We ran HSE06 on the B$_{Si}$–B$_{Si}$ pair in 3C-silicon carbide (charge-state-specific ground-state geometry) (remark: not checked against measurements) and found that its defect relaxation volume for q = 0 is -9.8 Å³, its biaxial strain coefficient of the defect formation energy ((001) plane, tensile positive), lowest value over all orientations, charge state 0 is 166 meV/%, its biaxial strain coefficient of the defect formation energy ((001) plane, tensile positive), highest value over all orientations, charge state 0 is 234 meV/%, its strain derivative of the defect formation energy for uniaxial stress along [110] (tensile strain positive), charge state 0, minimum over defect orientations is 35 meV/% and its dE_f/dε for uniaxial stress ∥ [110] (ε > 0 in tension, q = 0, max. over orientations) is 140 meV/%.

We ran DD-r2SCAN on Pd on Al's site in wurtzite AlN (P63mc) (in its lowest form at each charge) (remark: not checked against measurements) and found that its defect relaxation volume for q = 0 is 7.0 Å³, its dE_f/dε for biaxial strain in the (001) plane, tension positive, q = 0 is -132 meV/% and its formation energy change per unit tensile strain under [100] uniaxial stress, defect charge 0 is -47 meV/%.

We ran r2SCAN on an As$_{O}$ center in α-alumina (R$\bar{3}$c, #167) (charge-state-specific ground-state geometry) (remark: not checked against measurements) and found that its defect relaxation volume for q = 0 is 19.8 Å³.

When the F$_{O}$–Ti$_{Hf}$ pair in monoclinic hafnium oxide (P2$_{1}$/c, #14) (charge-state-specific ground-state geometry) is calculated with r2SCAN (remark: not checked against measurements), the defect relaxation volume in charge state -1 at E$_{F}$ = E$_{VBM}$ is 3.2 Å³ and the relaxation volume at charge -1, Fermi level at the bottom of the conduction band is 2.4 Å³.